Computed values

When Nb2CGe (P63/mmc) (on the lattice of Nb2CSn) is calculated with r2SCAN, the average nearest-neighbor distance is 2.409 angstrom and the average of the 12 shortest interatomic distances from the Ge site is 3.099 angstrom.
When In5AlN6 (P31m) is calculated with PET-OMat-S (machine-learned potential), the C44 is 56.14 GPa, the νH is 0.292, the Vickers hardness (empirical model) is 9.530 GPa, the vL (polycrystal) is 5.834 km/s, the polycrystalline transverse sound velocity is 3.163 km/s and the θD^el is 425.8 K.
We ran PBEsol on SiGe3C4 (P-43m) and found that its softest optical mode frequency at q = 0 (negative if unstable) is 209.7 cm-1, its one-third of the trace of the high-frequency dielectric tensor is 7.781, its mean long-wavelength refractive index is 2.789 and its ne − no is 0.000.
When Ga2S2Se (Imm2) (+2.4% biaxial strain in the (100) plane, other dimensions held) is calculated with PBE, the softest optical mode frequency at q = 0 (negative if unstable) is 43.90 cm-1.
When GaAlP2 (Cm) (Cm order with 50% unlike pairs) is calculated with MACE-MPA-0+D3(BJ) (machine-learned potential), the ΔEf is -0.49 eV/atom.
When MnSiO3 (R-3) is calculated with SevenNet-0 (machine-learned potential), the shear modulus (VRH average) is 68.13 GPa, the VRH Young's modulus is 181.4 GPa, the C11 is 363.9 GPa, the C12 is 163.4 GPa, the C13 is 90.33 GPa and the C33 is 251.1 GPa.
When HfPtS4 (C2/m) is calculated with LDA (remark: doubtful: the gap is so narrow that the bands may be inverted), the electron band mass is 0.38 m0.
When MnFe (P4/mmm) (-3% biaxial strain in the (100) plane) is calculated with MEAM (force field) (remark: without LO-TO splitting), the top zone-centre optical mode is 222 cm-1.
When SnSSe (C2/m) (+0.5% uniaxial strain along [010]) is calculated with PBE+D3(BJ), the volume per atom is 24.3 Å3/atom.
When YSc4GaN6 (P4mm) (-1% uniaxial strain along [001]) is calculated with PBEsol, the a is 3.198 angstrom, the unit-cell parameter c is 13.54 angstrom, the crystal density is 5.067 g/cm3, the average nearest-neighbor distance is 2.156 angstrom, the shortest N–neighbor distance in the first coordination shell is 2.033 angstrom and the distance from nitrogen to the furthest atom in its first coordination sphere is 2.469 angstrom.
We ran PBEsol on La2IrSn4 (Amm2) (+3% biaxial strain in the (010) plane) and found that its average DOS within approximately ±0.2 eV of the Fermi level is 0.534 states/eV per atom, its strain energy is 16.22 meV per atom and its average in-plane stress (tensile positive) is 3.368 GPa.
We ran PET-OMat-S (machine-learned potential) on Mg4TiSiO8 (P3m1) and found that its volume per atom is 11.2 Å3/atom.